Simulation summary

Task: estimate the r2SCAN result for Cd<sub>5</sub>Au in #189.
Answer: G 16 GPa and Young's modulus E 44 GPa

Task: estimate the r2SCAN result for Ta<sub>2</sub>MgN<sub>4</sub> in #63.
Answer: r2SCAN-calculated ε<sub>inf</sub> 10.24

Q: What does DD-RSH-CAM with spin-orbit coupling give for orthorhombic Bi<sub>2</sub>SiO<sub>5</sub> in #36?
A: The calculated DD-RSH-CAM direct–fundamental gap difference E<sub>g</sub>,dir − E<sub>g</sub> is 0.00 eV.

Task: estimate the r²SCAN+U result for RhCoCa<sub>3</sub>O<sub>6</sub>(01-1) surface in #15.
Answer: adsorption energy for CO bound to a cationic metal or metalloid centre -0.34 eV